Simulation summary

According to DFT (PBEsol), migration of hafnium in the plane of the coincidence interface between Cu(111) and the N-terminated (111) face of TiN (4:3 supercell match, relative rotation 30°, with the strain (-2.4% and -2.4%) applied to TiN) (remark: the same calculation in r2SCAN missed its lab check; an idealized interface; may depend on the cell's width) has a migration activation energy E_m of interstitial(cy) Hf parallel to [1̄01] of 2.38 eV and a migration activation energy E_m of interstitial(cy) Hf parallel to [12̄1] of 2.38 eV.